Calculated properties

DD-PBE0 on HSE06 geometries gives N on O's site next to Zn on Al's site in alpha-Al2O3 [R-3c] (charge -1, spin 1/2, about C1 symmetry, nucleus: Zn with 5 O at 1.94 to 2.19 Å and 1 N at 2.20 Å, part of the defect, 2.2 Å from the atom with the most spin) an eQV_zz/h (⁶⁷Zn) of 14.2 MHz and a spin density integrated over the atom's Voronoi cell of 0.039 electrons.
ωB97X-D3(BJ) gives the product complex of the vapor-phase ligand redistribution SiCl2(CH3)2 + Al(CH3)3 → SiCl(CH3)3 + Al(CH3)2Cl (singlet) an aluminum–chlorine distance for the bond that the reaction forms of 2.15 angstrom and a Mayer bond index of the Al-Cl bond that the reaction creates of 1.00.
r2SCAN+rVV10 gives an O vacancy with added H near the interface of amorphous HfO2 on monolayer MoS2 (1.1 Å into the amorphous HfO2 from interface 1) (remark: one site in one model; one charge is only metastable; the passivant doesn't stay bonded at the defect; includes a wider rearrangement of the stack; a broken-symmetry spin state; the same calculation in HSE06 missed its lab check) an ε(+1/0) − E_VBM (monolayer MoS2) of 2.79 eV.
DFT-HSE06 predicts that N replacing O (NO) in rhombohedral LaAlO3 (net spin 1 μB at charge +2 and 2 μB at charge +1, in a metastable form at charge +1) (remark: one charge is never the lowest (negative U); a lower electronic state was found) has a configuration coordinate displacement ΔQ for the +2/+1 transition of 4.71 amu^½ Å and a maximum atomic displacement between charge states +2 and +1 of 0.42 angstrom.
ωB97M-V//ωB97X-D3(BJ) gives the gas-phase abstraction Rh(EtCp)(chd) + CH3 → Rh(cyclo[C(CHCH3)CHCHCHCH])(chd) + CH4 (chd: 1,3-cyclohexadiene) (remark: this method missed its lab check on activation energies) a 298 K activation enthalpy for the doublet channel measured from the separated-reactant asymptote of 37.1 kJ/mol.
DFT-r2SCAN gives an In atom (bonded to 7 O; to 6 O without the defect; 2.94 Å from the defect) at interstitial H (charge -1; as a hydroxyl; nearest metals In at 2.6 Å, In at 2.6 Å, Ga at 2.8 Å, Ga at 2.9 Å and In at 2.9 Å) in amorphous In-Ga oxide (In:Ga = 2:1) (remark: not checked against measurements; a learned potential made the glass; it may ionize in a larger cell; metals trap two of the electrons, and in HSE06 such forms are almost never as stable as charge +1; includes a lasting rearrangement of the glass; without the cell's charged background, about 0.2 eV higher per unit of positive charge; with the core hole its sign may differ) an In 1s XPS binding energy shift (initial-state approximation) referenced to the mean of all In sites in the defect-free film of -0.07 eV and an In 1s BE shift (initial state only, same atom, defective minus pristine) of 0.25 eV.
HISS predicts that Hf on Al's site next to a vacancy of N in wurtzite AlN [P63mc] (net spin 2 μB at charge 0 and 1 μB at charge -1) (remark: such values missed their lab check) has a 0 K emission peak width (FWHM) for capture of a CBM electron by the 0 charge state of 0.52 eV and a luminescence band width at 0 K for capture of a hole by the defect with charge -1 of 0.54 eV.
RPBE predicts that W in fcc Ir (at the Σ5 (001) twist GB) (1.35 solute atoms per nm²) (remark: the same calculation in r2SCAN missed its lab check) has a strongest-binding-site segregation energy, relative to the most stable site in bulk Ir (negative if bound) of -0.19 eV.
LAK on r2SCAN geometries predicts that a Zn atom (bonded to 5 O; to 4 O without the defect; 2.69 Å from the defect) at interstitial H (charge -1; as a hydroxyl; nearest metals In at 2.7 Å, Zn at 2.7 Å, Zn at 2.7 Å, Ga at 2.9 Å and Zn at 3.0 Å) in amorphous phase of In-Ga-Zn-O with 2:1:2 cation stoichiometry (remark: such values missed their lab check; a learned potential made the glass; metals trap two of the electrons, and in HSE06 such forms are almost never as stable as charge +1; includes a lasting rearrangement of the glass) has a ⁶⁷Zn NQCC (C_Q) of -18.5 MHz.
rev-vdW-DF2 gives atomic O on the Si-terminated MnP-type RhSi(011) surface (axes b < a < c, the most weakly bound atom of an adsorbed layer of 5.1 O atoms/nm² (4 per cell), with the others left on the surface, most stable site) (remark: metastable, as a structure with a displaced host atom lies lower) a lowest of the three vibrational frequencies of O (host atoms fixed) of 342 cm⁻¹, a middle of the three vibrational frequencies of O (host atoms fixed) of 392 cm⁻¹ and an O vib. freq. (fixed host, max. of 3 modes) of 653 cm⁻¹.
rev-vdW-DF2 with HSE06 band edges gives interstitial Ta in Al8SbAs7 [F-43m] (an ordered alloy, with the pure elements as reservoirs) (remark: a lower state may be missing; not checked against measurements) a defect formation energy at mid-gap of 3.48 eV and a most stable charge state with the Fermi level at midgap of 1 e.
r2SCAN-D4/SMD//B3LYP-D4 gives H2O2 cleavage of the Ga-N bond in GaF2(H2O)-NHGa(OH)2(H2O), a cluster model of GaN, in aqueous solution, with the O-O bond of H2O2 left intact (3 further explicit waters, etchant at 1 mol/L, an alternative to the lowest path found, a path on which the metal first binds the new group) (remark: this method missed its lab check; the metal has fewer neighbors than in many solids, so may react far more easily than its film; the metal may hold too few waters; ωB97M-V's barriers on metals are below measured ones; forms with a further bridge, which can be much lower, were left out) a ΔG‡(25 °C, largest rise from reactants or any earlier minimum) of 67.1 kJ/mol.
DFT-r2SCAN predicts that an O atom (bonded to 3 In; 3.11 Å from the defect) at an O vacancy with one H 2.7 Å away (charge -1; as H on metal; the missing O was bonded to 1 In, 1 Ga and 1 Zn; the metals nearest to the vacant site are Zn at 1.8 Å, In at 1.8 Å, In at 2.8 Å, In at 2.9 Å and Ga at 3.1 Å) in amorphous phase of In-Ga-Zn-O with 4:2:3 cation stoichiometry (remark: such values missed their lab check; a learned potential made the glass; metals trap two of the electrons, and in HSE06 such forms are almost never as stable as charge +1) has a ¹⁷O C_Q of 3.56 MHz and a quadrupole asymmetry parameter η of 0.34.
rev-vdW-DF2 on r2SCAN+rVV10 geometries gives the reaction Si-O + CH3OH → Si-OCH3 + H-O of one molecule with one Si-O bond in BPSG with an atomic ratio B:P:Si = 3:2:14 (modeled as Si28B6P4O75) (at one 1.63 Å bond picked for a low transition state, with the attacked Si bonded to 4 O, and the leaving O to 1 P and 1 Si at an angle of 151° to the bond) (remark: the same calculation in r2SCAN+rVV10 missed its lab check on reaction energies; the glass is a bond-switching model) a product-state energy with the free molecule plus empty glass as the zero of energy (negative = more stable) of -0.45 eV.
rev-vdW-DF2 predicts that the elementary step SiH2I2* → SiH2I* + I* on tetragonal MoSi2(112) (Si termination) with (CH3)3CN pre-adsorbed at 2.4 per nm² (1.65 nm² cell) has a breaking I-Si bond distance at the TS of 2.58 angstrom, a ν‡ (magnitude of the imaginary frequency, fixed slab) of 63 cm⁻¹, a net Bader charge on the adsorbate in the activated complex of -0.21 e and a ZPVE correction to the forward barrier height of -0.05 eV.
r2SCAN+rVV10 + transition-state theory with a kT/h prefactor gives an ordinary carbon-carbon bond near the boundary between SiO2 and the polar faces of the 4H polytype of SiC (model 4) (1.1 Å into the 4H-SiC from interface 1, the Si face, (0001), of 4H-SiC against SiO2, total charge 0, reaction: C-C + H2O → C-OH + H-C) (remark: one path at one site in one model; not checked against measurements) a log10 k_f (k_f in s⁻¹, ZPE-corrected) at 125 °C of -27.1, a log10 k_f (k_f in s⁻¹, ZPE-corrected) at 400 °C of -10.5, a decadic logarithm of the ZPVE-corrected rate constant of the reverse reaction in s⁻¹ at 125 °C of -11.6 and a decadic logarithm of the ZPVE-corrected rate constant of the reverse reaction in s⁻¹ at 400 °C of -1.4.
rev-vdW-DF2 predicts that an ordered monolayer of the carboxylic acid C19H38O2 (R-COOH → RCOO* + H*, R = octadecyl, H* on a surface anion) on (001) face of bare monoclinic ZrO2 (3.73 molecules per nm², 1 per cell) (remark: this kind of calculation missed its lab check; includes a rearrangement of the surface) has a monolayer thickness d between the uppermost atoms of the uncoated substrate and of the molecules, neglecting H of 16.4 angstrom.
HSE06 on r2SCAN geometries predicts that an O atom (neighbours Zn at 1.90 Å (which has 4 O), Zn at 2.08 Å (4 O), In at 2.17 Å (5 O), In at 2.47 Å (5 O); 2.8 Å from the defect) at interstitial H (charge -1; as H on metal; nearest metals In at 1.9 Å, In at 2.0 Å, Zn at 2.9 Å, In at 3.1 Å and In at 3.1 Å) in indium zinc oxide (amorphous, 2 In per 1 Zn) (remark: such values missed their lab check; a learned potential made the glass; usually not the lowest form at this charge) has a ¹⁷O C_Q of 2.75 MHz and a quadrupole asymmetry parameter η of 0.53.
LAK on r2SCAN geometries predicts that a Ga atom (with a share of the trapped electrons; neighbours O at 1.91, 1.93 and 1.94 Å; nearest metal Ga at 2.45 Å; 1.86 Å from the defect) at an O vacancy (charge 0; the missing O was bonded to 3 Ga; nearest metals Ga at 1.4 Å, Ga at 1.9 Å, Ga at 2.3 Å, In at 3.4 Å and Ga at 3.7 Å) in indium gallium oxide (amorphous, 1 In per 1 Ga) (remark: such values missed their lab check; a learned potential made the glass) has a ⁷¹Ga quadrupolar coupling constant C_Q of -24.3 MHz and a quadrupole asymmetry parameter η of 0.49.
one-shot HSE06 on r2SCAN+rVV10 orbitals and geometries gives a vacuum-separated Hf0.5Zr0.5O2 (111) slab containing 8 cation planes and constructed from the nonpolar orthorhombic structure (space group Pbcn) (indexed on a 4.9 × 5.7 × 5.2 Å cell, Hf and Zr in alternate planes, bare) (remark: not checked against measurements; it may have no barrier to the lower form; only metastable) a surface energy γ (mean of both faces) of 1.3 J/m2 and a ΔE_tot w.r.t. the bulk P21/c phase of 324.5 meV per cation.
DFT-r2SCAN gives a Ga atom (bonded to 4 O; 3.79 Å from the defect) at an O vacancy holding one H (charge -1; as H on metal; the missing O was bonded to 2 Ga and 1 Zn; nearest metals Ga at 1.5 Å, Ga at 1.6 Å, Zn at 2.0 Å, Ga at 3.5 Å and Zn at 3.5 Å) in amorphous phase of In-Ga-Zn-O with 1:3:2 cation stoichiometry (remark: such values missed their lab check; a learned potential made the glass; metals trap two of the electrons, and in HSE06 such forms are almost never as stable as charge +1) a ⁷¹Ga quadrupolar coupling constant C_Q of 24.3 MHz and a quadrupole asymmetry parameter η of 0.28.
PBEsol ΔSCF on r2SCAN+rVV10 geometries predicts that an N atom (in C12H29N3Ta; bonded to C and Ta) of the adsorbed product of the step O-H* + Ta(NtBu)(NEt2)3 → O-Ta(NtBu)(NEt2)2* + HNEt2 on amorphous Ta2O5 with a surface OH density of 4.7 nm⁻² (coverage 0.79 per nm²) (remark: not checked against measurements; one small patch, and a learned potential made the glass; the surface is metastable, as it has a lower form; the product may have lower forms) has a core-level N 1s binding-energy shift (relative to N bonded to C and Ta in gaseous Ta(NtBu)(NEt2)3) of -1.12 eV.
DFT-r2SCAN gives an O atom (bonded to 2 Ga and 1 Zn; 2.86 Å from the defect) at interstitial H (charge -1; as H on metal; nearest metals Zn at 1.7 Å, Zn at 1.8 Å, Ga at 3.1 Å, Zn at 3.1 Å and Ga at 3.2 Å) in amorphous phase of In-Ga-Zn-O with 3:2:1 cation stoichiometry (remark: such values missed their lab check; a learned potential made the glass; usually not the lowest form at this charge) a ¹⁷O C_Q of 5.13 MHz and a quadrupole asymmetry parameter η of 0.61.
DFT-HSE06 gives a C–N defect pair (CN–NO) in Si2N2O [Cmc2_1] (charge -1, spin 1/2, about C1 symmetry, nucleus: Si with 1 O at 1.63 Å, 2 N at 1.73 Å and 1 C at 1.79 Å, 1.79 Å from the atom with the most spin) (remark: the isotropic part lacks core polarization) a ²⁹Si principal hyperfine coupling constant (smallest in magnitude) of 31.4 MHz, a ²⁹Si A-tensor principal component of second-largest magnitude of 35.5 MHz and a largest-magnitude principal value of the ²⁹Si hyperfine tensor of 37.1 MHz.
harmonic transition-state theory on optB88-vdW//rev-vdW-DF2 gives CH3CH2OH* → CH2CH2OH* + H* on Rh(111) precovered with 9.9 F/nm² (1.01 nm² cell) (remark: the same calculation in rev-vdW-DF2 missed its lab check on clean surfaces' barriers) a log10 of the forward rate constant in s⁻¹ at 200 °C of 3.1, a log10 of the forward rate constant in s⁻¹ at 300 °C of 4.6, a log10 of the forward rate constant in s⁻¹ at 400 °C of 5.7 and a log10 of the backward rate constant in site⁻¹ s⁻¹ at 300 °C and unit coverages of 10.2.
DFT-HSE06 predicts that Mn in an interstitial position (Mn_{i}) in 2H-MoSe2 (remark: a lower state may be missing; a less sure level; this method missed its lab check on levels) has a ZPL (h⁺ capture at q = +1) of 0.90 eV, a d_FC (hole capture, initial charge state +1) of 0.02 eV, a luminescence band maximum for radiative capture of a hole by the defect with charge +1 of 0.88 eV and a luminescence band width at room temperature for capture of a hole by the defect with charge +1 of 0.08 eV.
PBEsol ΔSCF on r2SCAN+rVV10 geometries gives a C atom (bonded to 3 H and N; C-N 1.46 Å; one of 2 alike) of intact adsorbed Hf(NEtMe)4 on amorphous InGaZnO4 with a surface OH density of 6.9 nm⁻² (coverage 0.43 per nm²) (remark: its lab check passed, but had no case like this; one small patch, and a learned potential made the glass; the surface is metastable, as it has a lower form; at best metastable, as a reacted form is lower) a C 1s core ionization energy (relative to the vacuum level of the surface with no adsorbate, calibrated using one experimental peak) of 289.75 eV.
RPBE on rescaled r2SCAN geometries predicts that the complex formed by two interstitial oxygen atoms in Mo [Im-3m] (108-site supercell, 2.53 Å apart, sharing 1 host neighbour, each O beside 5 Mo) (remark: not checked against measurements; the interaction reaches far, so further shells and periodic images may matter) has a binding energy E_b (positive values indicate an attractive interaction) of 0.589 eV.
ωB97M-V//ωB97X-D3(BJ) predicts that gaseous Fe(CO)(NO)2 (name: carbonyldinitrosyliron) (remark: spin-contaminated) has a ΔE for anion relaxation from the neutral equilibrium structure of -0.19 eV.
optB88-vdW//rev-vdW-DF2 gives the reaction Zr(cyclo[C(CH2)CHCHCHCH])* → Zr* + cyclo[C(CH2)CHCHCHCH]* on Si-terminated ZrSi2(021) (axes c < a < b) (remark: this method puts whole depositions too far uphill) a ΔE_r (each adsorbed species calculated separately) of 1.56 eV.
PBE0-D3(BJ)/SMD//B3LYP-D4 predicts that the aqueous cleavage of the B-O bond of B(OH)2-OSi(OH)3 (a cluster model of borosilicate glass) by F⁻ (no further explicit waters, etchant at 1 mol/L, associative path) (remark: this method missed its lab check; the change with temperature is unreliable; with so few waters the barrier may be far off) has a log10 of the reaction rate per bond in 1/s from the Eyring equation at 80 °C with 1 M etchant of 0.2.
HSE06 on r2SCAN geometries gives an O atom (bonded to 2 Ga and 1 Zn; 3.62 Å from the defect) at an O vacancy (charge 0; the missing O was bonded to 3 In; nearest metals In at 1.8 Å, In at 2.0 Å, In at 2.5 Å, Zn at 3.4 Å and Ga at 3.5 Å) in amorphous phase of In-Ga-Zn-O with 2:3:1 cation stoichiometry (remark: such values missed their lab check; a learned potential made the glass) a ¹⁷O C_Q of 5.20 MHz.